PBE predicts that the (11-20) surface plane of AlIn2Sb2As (No. 156) (4.4 Å slab) has an IP of 4.95 eV.
LDA predicts that the (0 0 1) surface plane of rocksalt indium monophosphide (No. 225) (8.3 Å slab) has a density of states N(E) averaged over approximately E_F ± 0.2 eV of 0.614 states/eV per atom.
PBE gives Sr3Ca5 (I4/mmm) a mass density of 2.058 g/cm^3, a mean nearest-neighbour (NN) spacing of 4.042 Å, a unit-cell edge length a of 8.089 Å, a lattice parameter c of 11.42 Å, an average distance from Sr to its 12 nearest neighbors of 4.042 Å and an average distance from Ca to its 12 nearest neighbors of 4.042 Å.
PBE+D3(BJ) predicts that a sheet of InAsS4 (P2/m) (2 layers) has a cleavage energy of 0.38 J/m².
WC gives Cu3Au-type PtCu3 a density of states N(E) averaged over approximately E_F ± 0.2 eV of 0.444 states/eV per atom and a mean magnitude of the group velocity on the Fermi surface of 5.926 10⁵ m/s.
HSE06 gives molybdenum(IV) selenide (No. 11) a calculated energy band gap of 0.00 eV. As measured, MoSe2 (P63/mmc) has a band gap of 1.1 eV (n-type).
revPBE+D3(BJ) gives a Ga-for-Au substitution (GaAu) (site 1 of 3) in Sn3CuAu2 (No. 162) (x_Ga = 12.5%) a density of states N(E) averaged over approximately E_F ± 0.4 eV of 0.360 states/eV per atom.
PBEsol gives a neutral Si interstitial in SiC (P3m1) (40-atom cell, Si-rich) a formation enthalpy of 9.01 eV.
PBEsol predicts that the (1 0 0) surface plane of NiCoB2 (No. 11) (3.7 Å slab) has a work function Φ of 5.18 eV.
r²SCAN gives Ba4I5Cl3 (No. 6) (remark: doubtful: the cell and its end members may not have kept one structure) a BaCl2–BaI2 mixing energy (Pnma endmembers as reference) of 3.759 meV atom⁻¹.
PBEsol+D3(BJ) gives the (11-20) surface plane of HgMgS2 (No. 160) (8.1 Å slab) a conduction band minimum below the vacuum level of 4.26 eV.
PBE predicts that a Cd-for-Al substitution (CdAl) (6-fold site) in Al2GaInO6 (No. 8) (1/6 substitution) has an energy of substitution of 6.03 eV.
PET-OMat-S (machine-learned potential) gives the (0 0 1) surface plane of trirutile magnesium ditantalate (4.6 Å slab) a γ_surf of 2.49 J/m².
PBEsol predicts that a Hf-for-Zr substitution (HfZr) in TiZrSi2 (No. 31) (ε_biaxial = -3%, strain plane (001) in the ordered-cell basis, Hf doping level 25%) has a density of states N(E) averaged over approximately E_F ± 0.4 eV of 0.357 states/eV per atom.
PBEsol predicts that copper monoxide (No. 131) has a density of states N(E) averaged over approximately E_F ± 0.2 eV of 0.559 states/eV per atom and a mean magnitude of the group velocity on the Fermi surface of 2.969 10⁵ m/s.
EAM (force field) gives the (0 1 0) surface plane of Cu2NiPt (No. 8) (7.9 Å slab) a γ_surf of 2.35 J/m².
PBEsol gives the (1 1 0) surface plane of zincblende cadmium(II) sulfide (14.4 Å slab) a γ_surf of 0.43 J/m².
LDA predicts that the (1 0 0) surface plane of orthorhombic magnesium germanium nitride (No. 33) (8.2 Å slab) has a mean nearest-neighbour (NN) spacing of 1.837 Å, an extent of the slab's atomic coordinates along the surface normal of 6.543 Å and a minimum distance between any two atoms of 1.746 Å.
PET-OMat-S+D3(BJ) (machine-learned potential) gives the (1 1 0) surface plane of thortveitite (scandium pyrosilicate) (No. 12) (15.2 Å slab) a γ_surf of 1.11 J/m².
PBEsol predicts that an Ag-for-Cd substitution (AgCd) in ZnCdO2 (No. 156) (1/9 substitution) has a calculated occupied-unoccupied gap of 0.000 eV.
PBEsol predicts that the (110) surface of FeCu (P4/mmm) (5.2 Å film) has a γ_surf of 2.23 J/m².
PBE+D3(BJ) gives MoHfS2Te2 (No. 156) a volume per atom of 22.4 Å³ per atom.
PET-OMAD-S (machine-learned potential) predicts that a neutral Si monovacancy (VSi) (site 1 of 4) in Si4GeC3 (No. 8) (relative to the pure elements, supercell of 32 atoms) has a formation enthalpy of 0.51 eV.
r2SCAN+rVV10 gives V2MoO8 (Cm) an electron band mass of 1.33 m₀.
HSE06+D3(BJ) gives an isolated sheet of gallium monosulfide a conduction band minimum below the vacuum level of 3.39 eV.
r²SCAN predicts that a (010)-oriented film of TiGeSi (around 9 Å in thickness, indices relative to the ordered structure's axes) has a density of states N(E) averaged over approximately E_F ± 0.2 eV of 0.688 states/eV per atom.
r²SCAN predicts that SnVO4 (No. 109) has a total magnetic moment per atom of 0.17 Bohr magnetons per atom.
PBE predicts that a Cu-for-Cd substitution (CuCd) in MgCdS2 (No. 156) (1/9 substitution) has a unit-cell edge length a of 4.088 Å, a lattice parameter c of 6.657 Å, an avg. dopant–NN distance (4 neighbors) of 2.339 Å and a relative variation of the volume per atom of -1.914 %.
PBEsol predicts that zincblende gallium(III) antimonide has a volume per atom of 28.5 Å³ per atom.
MACE-MPA-0+D3(BJ) (machine-learned potential) gives Ag2Cs2I3Cl3 (No. 42) a volume per atom of 34.9 Å³ per atom.
PBE predicts that the (11-20) surface plane of Si3CGe2 (No. 156) (3.6 Å slab) (remark: doubtful: it includes the strain energy of another functional's geometry) has a γ_surf of 0.43 J/m².
PET-OMat-S (machine-learned potential) gives the (11-20) surface plane of RuAg (No. 187) (6.7 Å slab) a γ_surf of 1.32 J/m².